DFT results

We ran AM05 on La5InSe4 in I4/m and found that its density of states within about 0.2 eV of the Fermi level is 0.488 states/eV per atom.
When a (010) slab of orthorhombic Pd4BiAs3 in Imm2, no. 44 (12.0 Å film) is calculated with BEEF-vdW, the density of states within about 0.2 eV of the Fermi level is 0.548 states/eV per atom.